First-principles data

Crystal; Case; Theory; Remark; Total energy minus that of 0.667 rutile TiO2 and 0.333 rutile SnO2 combined [meV per formula unit]
a (101) superlattice of rutile TiO2 and SnO2; 2 and 1 cation planes in turn, stress-free; r²SCAN+rVV10; "not checked against measurements; the rutile cell can't hold a distortion that may lower it"; 68.1